Simulation summary

We ran PET-OMat-S (machine-learned potential) on willemite-II Si3N4 (I-43d) and found that its energy relative to the P63/m structure is 95.34 meV/atom.